Computed values

| Formula | Case | Theory | Remark | ¹⁷O quadrupolar coupling constant C_Q [MHz] |
|---|---|---|---|---|
| amorphous InGaZnO4 | O atom (bonded to 2 Ga and 1 Zn; 3.65 Å from the defect) at an O vacancy (charge +2; the missing O was bonded to 2 Ga and 1 Zn; nearest metals Zn at 1.9 Å, Ga at 2.1 Å, Ga at 2.7 Å, In at 3.6 Å and Ga at 3.8 Å) | LAK on r2SCAN geometries | such values missed their lab check; a learned potential made the glass; includes a lasting rearrangement of the glass | 4.79 |